First-principles data

Task: estimate the DFT-HSE06 result for Ag substituting for Cd in CdZnS2 in P3m1 (1 in 9) (remark: doubtful).
Answer: net spin magnetization integrated over the cell 1 μ_B

Task: estimate the PW91 result for Heusler Co2MnSi in Fm-3m.
Answer: DOS near E_F (about ±0.4 eV) 0.406 states/eV per atom and largest local spin magnetic moment μ_spin 2.916 μ_B
In the lab, it shows an ordered moment of 3.6 μB (L21, for Mn).